Calculated properties

crystal & space group & case & theory & remark & ⁶⁹Ga principal hyperfine coupling constant (smallest in magnitude) [MHz] & ⁶⁹Ga principal hyperfine coupling constant (second largest in magnitude) [MHz] & gallium-69 hyperfine parameter along the principal axis of strongest coupling [MHz] \\
\hline
wurtzite gallium(III) nitride & P6$_{3}$mc & Ge replacing Ga paired with Mn replacing Ga (GeGa–MnGa), charge 0, spin 5/2, about C1 symmetry, nucleus: Ga with 4 N at 1.91 to 1.96 Å, 3.18 Å from the atom with the most spin, the higher in isotropic coupling's size of 2 such & HSE & the isotropic part lacks core polarization & 7.81 & 8.51 & 10.1 \\
cubic gallium(III) arsenide & - & Si replacing As paired with a vacant Ga site (SiAs–VGa), charge -1, spin 1/2, about Cs symmetry, nucleus: Ga with 4 As at 2.45 to 2.47 Å, 2.46 Å from the atom with the most spin, mean of 2 alike & HSE & this charge is never the stable one; the isotropic part lacks core polarization & -29.7 & -45.0 & -48.5 \\
wurtzite aluminum nitride & P6$_{3}$mc & Ga replacing Al paired with a vacant N site (GaAl–VN), charge 0, spin 1/2, about C1 symmetry, nucleus: Ga with 3 N at 1.97 to 2.00 Å, part of the defect and with the most spin & HSE & the isotropic part lacks core polarization & 1914 & 1917 & 2083 \\
monoclinic gallium(III) oxide & - & Cl replacing O paired with N replacing O (ClO–NO), charge +1, spin 1/2, on the O site with 3 Ga at a mean 1.91 Å and the O site with 3 Ga at a mean 1.87 Å, about C1 symmetry, nucleus: Ga with 4 O at 1.82 to 1.88 Å, 3.4 Å from the atom with the most spin & HSE & the isotropic part lacks core polarization & -6.15 & -7.27 & -7.35 \\
monoclinic ZrO2 & P21/c & Ga on Zr's site next to N on O's site, charge +1, spin 1/2, on the O site with 3 Zr at a mean 2.09 Å, about C1 symmetry, nucleus: Ga with 4 O at 1.85 to 2.17 Å and 1 N at 1.93 Å, part of the defect, 1.93 Å from the atom with the most spin & HSE & this charge is never the stable one; the isotropic part lacks core polarization & -110 & -115 & -118 \\
zinc-blende GaP & F-43m & P on Ga's site, charge -1, spin 1/2, about C3v symmetry, nucleus: Ga with 4 P at 2.35 to 2.36 Å, 6.93 Å from the atom with the most spin, mean of 3 alike & HSE & rough, as it's sensitive to the k-mesh; the isotropic part lacks core polarization & 20.9 & 21.0 & 24.0 \\
sapphire (aluminum oxide) & - & Ga replacing Al paired with Ga replacing Al (GaAl–GaAl), charge +1, spin 1/2, about C1 symmetry, nucleus: Ga with 6 O at 1.87 to 2.15 Å, part of the defect, 2.15 Å from the atom with the most spin & HSE & the isotropic part lacks core polarization & -16.7 & -17.5 & -17.8 \\